DFT results

[PBEsol] RbKAu2SeS (Amm2), +1% biaxial strain in the (001) plane (remark: without LO-TO splitting): ω_max(Γ) = 327 cm^-1
[PBEsol+DMFT] rhombohedral TiTa3Nb2N6 (R32): maximum dynamically screened moment of a d shell in the paramagnetic state = 0.074 Bohr magnetons, max. instantaneous d moment = 1.580 Bohr magnetons, quasiparticle mass renormalization = 1.067